Simulation summary

We ran PBEsol on F at the Σ9 (114)[1-10] symmetric tilt grain boundary in fcc Cu (0.92 solute atoms per nm²) (remark: the same calculation in r2SCAN missed its lab check; a lower structure may exist) and found that its segregation energy from its most stable site in bulk Cu (negative if bound) (most stable site) is -0.46 eV.

We ran RPBE on Sn interface diffusion at the Cu(111) ∥ Ti(0001) CSL interface (commensurate 4:3 supercell, rotated 30°, with Ti strained -0.6%/-0.6%) (remark: the same calculation in r2SCAN missed its lab check; an idealized interface) and found that its segregation energy from its most stable site in bulk Cu (negative if bound) is -0.28 eV.